Calculated properties

Calculations on C18H10F2N2 (P21/c) with r2SCAN+D3(BJ) (remark: doubtful) yield a hole effective mass mh* harmonically averaged over directions of 6.191 mₑ.

Calculations on NpIn3 (Pm-3m, no. 221) with LDA yield a total magnetic moment per atom of 0.00 μB per atom.

Calculations on GeSb4Se7 (P-3m1, no. 164) with rev-vdW-DF2 yield a V/N of 26.3 Å³ per atom.

With r²SCAN, we obtain for Cu2ZnGeS4 (Ama2) a ΔHf of -0.57 eV per atom.

With AM05, we obtain for KPF6 (R-3) a computed energy gap of 7.57 eV.

Calculations on ZnSnO3 (zinc metastannate) (P4/mbm, no. 127) with r2SCANh yield a computed energy gap of 1.82 eV. In the lab, ZnSnO3 (phase not stated) shows a band gap of 3.5 eV (1e+20 carriers per cm³).

Calculations on GaAg3 (P6_3/mmc, no. 194) with SevenNet-l3i5 (machine-learned potential) yield a ΔHf of -0.02 eV per atom.

Calculations on AgBiTe2 (silver bismuth telluride) (R-3m, no. 166) (initial symmetry R-3m) with HSE06 (remark: doubtful: it includes the strain energy of another functional's geometry) yield a ΔHf of -0.20 eV per atom.

With M06-SX, we obtain for NiMoF6 (R-3, no. 148) (under uniaxial strain of +1.2% in the [0001] direction) a computed min. direct gap of 2.936 eV and a maximum local spin moment of 1.830 μ_B.

Calculations on HfV3SiC2 (Cmcm, no. 63) with PBEsol yield a lowest ω_opt(Γ) (< 0 if imaginary) of -37.42 cm⁻¹.

Calculations on PtPd3Ga4 (R3, no. 146) with SevenNet-l3i5 (machine-learned potential) yield a bulk modulus of 127 GPa.

Calculations on VTi2S2Se4 (P3m1, no. 156) with rev-vdW-DF2 yield a total magnetic moment per atom of 0.07 μB per atom.

With r²SCAN, we obtain for LaMnNP (P4/nmm, no. 129) (ferromagnetic order) a DOS near EF (about ±0.4 eV) of 0.193 states/eV per atom, a spin polarization P close to the Fermi level of 12.60 % and a maximum local spin moment of 1.992 μ_B.

Calculations on Ge5Si8C (R3m, no. 160) (biaxial ε∥ = -2%, (0001) plane) with GFN1-xTB (tight binding) yield a computed energy gap of 0.00 eV.

Calculations on TiCoPtZn (F-43m, no. 216) with r²SCAN (remark: not the ground state) yield a bulk modulus of 180 GPa.

Calculations on Fe6AlGe (P-6m2, no. 187) (ferromagnetic (0001) planes stacked antiferromagnetically) with optPBE-vdW yield a DOS near EF (about ±0.2 eV) of 1.308 states/eV per atom, a spin polarization P close to the Fermi level of 0.28 %, a maximum local spin moment of 1.777 μ_B and an E − EFM (reference started ferromagnetic) of 124.5 meV per Fe atom.

With r²SCAN, we obtain for α′-gallium(III) sulfide (Cc, no. 9) (biaxial ε∥ = +3.6%, (001) plane) an average electron effective mass of 0.30 mₑ.

With PBEsol+D3(BJ), we obtain for BTe3O3F15 (P6_3/m, no. 176) (biaxial ε∥ = -1.5%, (0001) plane) a computed energy gap of 4.35 eV.

Calculations on Fe2As2O7 (P21/c) with HSE06 yield a total magnetic moment per atom of 0.73 μB per atom.

Calculations on Nb7Co6 μ phase (under uniaxial strain of +0.5% in the [11-20] direction) with PET-OMat-S (machine-learned potential) yield an E_strain of 0.244 meV atom⁻¹ and a uniaxial stress (tension positive) of 1.104 GPa.

With PET-OMat-S (machine-learned potential), we obtain for antiperovskite FeCo3N a lowest ω_opt(Γ) (< 0 if imaginary) of 113.0 cm⁻¹.

Calculations on Fe2ZnSi (P4/mmm, no. 123) (under uniaxial strain of +1.5% in the [001] direction) with LDA yield an orbital moment m_orb of the most strongly magnetic element of 0.040 μ_B.

Calculations on wolframite InTaO4 (P2/c) (+0.75% shear strain between [100] and [010]) with r²SCAN yield a mean NN distance of 1.966 Å, a min. Ta–1NN distance of 1.895 Å and a maximum first-shell Ta–neighbour separation r_max of 2.138 Å.

With r2SCAN-L, we obtain for C13H10N4O5 (C2) (at 1.5 GPa) a computed min. direct gap of 1.837 eV.

With r²SCAN, we obtain for L12 Pd3Sn (biaxial ε∥ = +1.5%, (111) plane) an a-axis length of 4.031 Å, a density ρ of 11.11 g/cm3, a mean NN distance of 2.824 Å, a min. Sn–1NN distance of 2.824 Å, a maximum first-shell Sn–neighbour separation r_max of 2.876 Å and a (111) out-of-plane strain of -1.281 %. Measurements on unstrained Pd3Sn (L1_2, Pm-3m) find a = 3.976 Å.

Calculations on YRuIn5 (P4/mmm, no. 123) with PBEsol yield a reflectance (589 nm) of 54.19 %, a refractive index at 589 nm of 3.546, an extinction coefficient at 589 nm of 3.208, a refractive index at 193 nm of 0.901 and an extinction coefficient at 193 nm of 2.405.

With r²SCAN, we obtain for Sn3GeO8 (Pmmm, no. 47) (biaxial ε∥ = -1%, (010) plane) a hole effective mass mh* harmonically averaged over directions of 1.529 mₑ, an E_strain of 4.368 meV atom⁻¹ and an average in-plane normal stress (+ tensile, − compressive) of -5.712 GPa.

Calculations on CaHgGe (P6_3/mmc, no. 194) with HSE06 yield a DOS near EF (about ±0.2 eV) of 0.085 states/eV per atom.

Calculations on ZrTaSnS6 (Cm, no. 8) (biaxial ε∥ = +0.5%, (001) plane) with r2SCAN+D3(BJ) yield an a-axis length of 13.34 Å, a length of lattice vector b of 3.575 Å, a c-axis length of 8.590 Å, a density ρ of 4.877 g/cm3, a mean NN distance of 2.499 Å and a min. Sn–1NN distance of 2.558 Å.

Calculations on YSc2ZnN (P4/mmm, no. 123) with HISS (remark: without LO-TO splitting) yield a top zone-centre optical mode of 471 cm⁻¹.

With PBEsol, we obtain for MgZn2HgSe4 (Ama2) a hole effective mass mh* harmonically averaged over directions of 0.188 mₑ and an energy relative to the ordered I-4 structure of 4.350 meV atom⁻¹.

Calculations on MgCdCu2O4 (Cmmm, no. 65) with RPA@r2SCAN yield a ΔHf of -1.30 eV per atom.